DFT results

r2SCAN+DMFT at 600 K with a fixed double counting, paramagnetic run on HfTaFe4Sn2 in P4/mmm, double counting: fixed, bands: r2scan, kelvin: 600 finished: DMFT spectral gap in the paramagnetic state = 0.0 eV, largest dynamically screened local magnetic moment along a single axis in the paramagnetic phase (DMFT) = 0.57 μB, max. local √⟨m_z²⟩ (DMFT) = 1.73 μB
PBEsol+DMFT at 600 K with a fixed double counting, paramagnetic run on Co2Rh4Be3Al2 in I4/mmm, double counting: fixed, bands: pbesol, kelvin: 600 finished: DMFT spectral gap in the paramagnetic state = 0.0 eV, effective mass enhancement from dynamical mean-field theory = 1.96, γ per formula unit (DMFT) = 57.0 mJ/(mol K²), largest dynamically screened local magnetic moment along a single axis in the paramagnetic phase (DMFT) = 0.68 μB, max. local √⟨m_z²⟩ (DMFT) = 1.52 μB
r2SCAN+DMFT at 600 K with a fixed double counting, paramagnetic run on Co-Zn compound CoZn in P4/nmm finished: DMFT spectral gap in the paramagnetic state = 0.0 eV, max. local √⟨m_z²⟩ (DMFT) = 1.48 μB, largest dynamically screened local magnetic moment along a single axis in the paramagnetic phase (DMFT) = 0.60 μB
PBEsol+DMFT at 600 K with a fixed double counting, paramagnetic run on TaNb4Fe4As4 (tantalum niobium iron arsenide) in I4/m, double counting: fixed, bands: pbesol, kelvin: 600 finished: DMFT spectral gap in the paramagnetic state = 0.0 eV, effective mass enhancement from dynamical mean-field theory = 1.99, γ per formula unit (DMFT) = 83.1 mJ/(mol K²), largest dynamically screened local magnetic moment along a single axis in the paramagnetic phase (DMFT) = 0.99 μB, max. local √⟨m_z²⟩ (DMFT) = 2.02 μB